V5Ti (Cmmm, orthorhombic)
functional: optB88-vdW
density of states within about 0.2 eV of the Fermi level: 1.739 states/eV per atom

WV2 (P63/mmc, hexagonal), (10-10) surface plane, 12.7 Å thick layer
functional: r2SCAN
density of states within about 0.2 eV of the Fermi level: 0.852 states/eV per atom

InLa2 (Pnma, orthorhombic), (010) surface plane, 8.3 Å thick layer
functional: PBEsol
density of states within about 0.2 eV of the Fermi level: 1.443 states/eV per atom

Cu3Ir (R-3m, rhombohedral), (11-20) surface plane, 7.8 Å thick layer
functional: r2SCAN+SOC
remark: doubtful
density of states within about 0.2 eV of the Fermi level: 0.578 states/eV per atom

LaYbO3 (Pnma), (100) surface, 6.0 Å film
functional: PBEsol
density of states within about 0.2 eV of the Fermi level: 2.717 states/eV per atom

TiTe (titanium monotelluride) (P4/nmm, tetragonal), isolated sheet, N = 4 layers
functional: HISS
density of states within about 0.2 eV of the Fermi level: 0.391 states/eV per atom

Au3Al2 (R-3m), (0001) surface, 10.3 Å film
functional: r2SCAN+D4
density of states within about 0.2 eV of the Fermi level: 0.260 states/eV per atom

In2Hg2Sr (I4/mmm, tetragonal), (100) surface plane, 6.9 Å thick layer
functional: SCAN+rVV10
remark: doubtful
density of states within about 0.2 eV of the Fermi level: 0.623 states/eV per atom

Nb2WMo2S10 (Cm), sheet, 1 layer
functional: HSEsol
density of states within about 0.2 eV of the Fermi level: 0.228 states/eV per atom

Ni2NbTe2Se (P21/m, monoclinic), isolated sheet, 1 monolayer
functional: LDA
density of states within about 0.2 eV of the Fermi level: 0.497 states/eV per atom

Sc3Pd2Zn (P4/mmm)
functional: LDA
density of states within about 0.2 eV of the Fermi level: 0.710 states/eV per atom

Pt4Si (P4/nmm), (100) surface, 7.9 Å film
functional: HSEsol
remark: doubtful
density of states within about 0.2 eV of the Fermi level: 0.385 states/eV per atom